DFT results

When hexagonal FeGe [P6/mmm] (+1.5% biaxial strain in the (10-10) plane) is calculated with MACE-MPA-0 (machine-learned potential), the strain energy is 4.931 meV/atom and the avg. in-plane stress (+ = tension) is 3.551 GPa.

We ran PET-MAD-S 1.6 (machine-learned potential) on wurtzite GaN [P63mc] (+1.2% uniaxial strain along [1-100]) and found that its strain energy is 1.451 meV/atom and its uniaxial normal stress (compression negative) is 3.459 GPa.